- C12N2F10 [C2/c]: r2SCAN+rVV10 conduction-band density-of-states effective mass 4.4 m_0, effective conduction band density of states (300 K) 2.3e+20 cm⁻³, ΔE to next CB 0.14 eV, hole DOS effective mass 28 m_0, Nv at room temperature 3.7e+21 cm⁻³, ΔE(VB1–VB2) 0.00 eV
- C10H9NO2Se [P-1]: r2SCAN+rVV10 conduction-band density-of-states effective mass 10 m_0, effective conduction band density of states (300 K) 8.4e+20 cm⁻³, ΔE to next CB 0.13 eV, mh 4.9 m_0, hole DOS effective mass 4.8 m_0, Nv at room temperature 2.7e+20 cm⁻³
- MnScF5 [C2/c]: r2SCAN+U conduction-band density-of-states effective mass 3.1 m_0, effective conduction band density of states (300 K) 1.4e+20 cm⁻³, energy distance to the next-lowest conduction band with the same spin orientation 0.08 eV, hole DOS effective mass 34 m_0, Nv at room temperature 4.9e+21 cm⁻³, splitting between the top valence band and the next same-spin band 0.84 eV
- HgGeBr2 [R3m]: r2SCAN+rVV10 conduction-band density-of-states effective mass 0.36 m_0, effective conduction band density of states (300 K) 5.4e+18 cm⁻³, ΔE to next CB 1.08 eV, mh 0.80 m_0, hole DOS effective mass 3.1 m_0, Nv at room temperature 1.4e+20 cm⁻³